| Compound | System | Functional | Remark | Stable charge state at the VBM of 4H-SiC [e] | Stable charge state at the CBM of 4H-SiC [e] |
|---|---|---|---|---|---|
| a C dangling bond (backed by three Si, a C adatom over a second-layer C) with added NH2 near the interface of SiO2 on the polar faces of 4H-SiC | 0.4 Å into the amorphous SiO2 from interface 1, the Si face, (0001), of 4H-SiC against SiO2 | TASK | one site in one model; shallow levels aren't counted; a lower structure may be missing; the passivant also bonds to other atoms; the defect moves or rebonds away from this site; its depth differs with its charge | 2 | 0.00 |